formula; symmetry; functional; per-atom electron population of the occupied Ga(4s) states; barycentre of the filled part of the Ga 4s band referenced to the Fermi energy [eV]; per-atom electron population of the occupied Ga(4p) states; barycentre of the filled part of the Ga 4p band referenced to the Fermi energy [eV]
Y₂IrAuGa₄; Amm2, No. 38; r2SCAN; 1.1; -6.81; 2.3; -3.19